Computed values

Calculations on magnesium dihydride (space group P-3m1) with r2SCAN meta-GGA yield a rigidity modulus of 13 GPa and a modulus of elasticity in tension of 33 GPa.
Calculations on AgNi4Lu (space group F-43m) with r2SCAN meta-GGA yield a rigidity modulus of 77 GPa and a modulus of elasticity in tension of 199 GPa.
Calculations on Zr2CS2 (space group P-3m1) with r2SCAN meta-GGA yield a rigidity modulus of 23 GPa and a modulus of elasticity in tension of 58 GPa.
Calculations on Zr2ScBaN4 (space group R-3m) with r2SCAN meta-GGA yield a rigidity modulus of 126 GPa and a modulus of elasticity in tension of 306 GPa.
With r2SCAN meta-GGA, we obtain for Zr2In (space group P63/mmc) a rigidity modulus of 50 GPa and a modulus of elasticity in tension of 130 GPa.
With r2SCAN meta-GGA, we obtain for V4Ru2Pt3 (space group I4/mmm) a rigidity modulus of 93 GPa and a modulus of elasticity in tension of 248 GPa.
With r2SCAN meta-GGA, we obtain for Bi2Mo2Ta3 (space group I4/mmm) a rigidity modulus of 31 GPa and a modulus of elasticity in tension of 81 GPa.
With r2SCAN meta-GGA, we obtain for YGe2 (space group Cmcm) a rigidity modulus of 50 GPa and a modulus of elasticity in tension of 123 GPa.
Calculations on Ta3KO8 (space group Cmcm) with r2SCAN meta-GGA yield a rigidity modulus of 25 GPa and a modulus of elasticity in tension of 66 GPa.
Calculations on AlSc3Co2O8 (space group P4_332) with r2SCAN+U yield a rigidity modulus of 79 GPa and a modulus of elasticity in tension of 206 GPa.
With r2SCAN meta-GGA, we obtain for Al4AuCu3O8 (space group R-3m) a rigidity modulus of 90 GPa and a modulus of elasticity in tension of 232 GPa.
Calculations on SnZnO2 (space group Pnnm) with r2SCAN meta-GGA yield a rigidity modulus of 20 GPa and a modulus of elasticity in tension of 52 GPa.
Calculations on La2RuRhGe2 (space group P-4m2) with DFT (PBEsol) yield a rigidity modulus of 39 GPa and a modulus of elasticity in tension of 102 GPa.
Calculations on CdGeAs2 (space group Pmc21) with r2SCAN meta-GGA yield a rigidity modulus of 28 GPa and a modulus of elasticity in tension of 72 GPa. In the lab, CdGeAs2 (I-42d) shows a shear modulus of 28 GPa and a Young's modulus of 76.2 GPa.
Calculations on Y2O2Te (space group P-3m1) with r2SCAN meta-GGA yield a rigidity modulus of 62 GPa and a modulus of elasticity in tension of 154 GPa.
Calculations on SnIn2Ni3 (space group Pmma) with r2SCAN meta-GGA yield a rigidity modulus of 57 GPa and a modulus of elasticity in tension of 148 GPa.
Calculations on ordered Hf0.5Zr0.5O2 (space group P-1) with r2SCAN meta-GGA yield a rigidity modulus of 74 GPa and a modulus of elasticity in tension of 194 GPa.
Calculations on ZrHf2LuN5 (space group Cm) with r2SCAN meta-GGA yield a rigidity modulus of 71 GPa and a modulus of elasticity in tension of 184 GPa.
Calculations on G-phase Ni16Sc6Si7 with r2SCAN meta-GGA yield a rigidity modulus of 92 GPa and a modulus of elasticity in tension of 235 GPa.
With r2SCAN meta-GGA, we obtain for Ti2TlOTe2 (space group P4/mmm) a rigidity modulus of 24 GPa and a modulus of elasticity in tension of 62 GPa.
With r2SCAN meta-GGA, we obtain for Na2ZnGeS4 (space group Pc) a rigidity modulus of 12 GPa and a modulus of elasticity in tension of 33 GPa.
With r2SCAN+rVV10, we obtain for ordered In0.875Al0.125As (space group F-43m) a rigidity modulus of 30 GPa and a modulus of elasticity in tension of 78 GPa.
With r2SCAN meta-GGA, we obtain for Li4Mg9Ta2O16 (space group R-3m) a rigidity modulus of 82 GPa and a modulus of elasticity in tension of 202 GPa.
Calculations on CaU2O2Cl10 (space group P-1) with r2SCAN+rVV10 yield a rigidity modulus of 7 GPa and a modulus of elasticity in tension of 18 GPa.